Computed values

[r2SCAN+rVV10] ScIn3S6 (P2_1/m): volume = 23 Å³ per atom
[r²SCAN] SrInRuO5 (P2_1/c): volume = 13 Å³ per atom